Computed values

r²SCAN run on Sc diffusing along the (10-11)[1-210] STGB of hcp Ru (remark: this method missed its lab check) finished: energy of the substitutional Sc above the most stable state of Sc there = 0.00 eV, energy of the pair of substitutional Sc and a vacancy on Ru sites above the most stable state of Sc there = 1.54 eV